Computed values

Calculations on MnFeNi2Ge2 [P-6m2] (2 + 2 superlattice) with GGA-PBE yield a cell volume per atom of 12 Å³ per atom.
With PET-OMat-S (machine-learned potential), we obtain for ErThAu2 [Pmma] (m/n superlattice, m = 1, n = 1) a cell volume per atom of 25 Å³ per atom.
Calculations on AlInB4P4As2 [P-4m2] (m/n superlattice, m = 1, n = 1) with SevenNet-0 (machine-learned potential) yield a cell volume per atom of 16 Å³ per atom.
With GGA-PBE, we obtain for Ta2Nb4C3N3 [Pc] (m/n superlattice, m = 2, n = 2) a cell volume per atom of 11 Å³ per atom.
Calculations on V4C2AsP [P-6m2] (m/n superlattice, m = 1, n = 1) with r²SCAN yield a cell volume per atom of 11 Å³ per atom.
With GGA-PBE, we obtain for Cd2AsCl [P3m1] a cell volume per atom of 31 Å³ per atom.
With PET-OMAD-S (machine-learned potential), we obtain for Ga3SbAs2 [P3m1] a cell volume per atom of 25 Å³ per atom.
With SevenNet-0 (machine-learned potential), we obtain for CoNiGeSi [Pmm2] a cell volume per atom of 12 Å³ per atom.
Calculations on CdHgSe2 [P3m1] (m/n superlattice, m = 1, n = 1) with DFT-LDA yield a cell volume per atom of 28 Å³ per atom.
With SevenNet-0 (machine-learned potential), we obtain for HgZnSTe [P3m1] a cell volume per atom of 28 Å³ per atom.
Calculations on InAlSbAs [R3m] with PET-OMAD-S (machine-learned potential) yield a cell volume per atom of 29 Å³ per atom.
With r²SCAN, we obtain for MoWGe2Si2 [Cmm2] (m/n superlattice, m = 2, n = 2) a cell volume per atom of 14 Å³ per atom.